{"formula": "S impurity at the coincidence-matched Ru(0001)/Ta(110) (bcc) heterointerface", "case": "1 solute per 0.76 nm², 6:5 surface unit cell match, twist angle 19.5°, Ta strain 0.2% and -1.8%", "xc": "DFT-r2SCAN", "remark": "not checked against measurements; an idealized interface, with no sites tried inside the Ta", "minimum segregation energy over all sites, relative to a substitutional site in bulk Ru (negative if bound) [eV]": -1.68}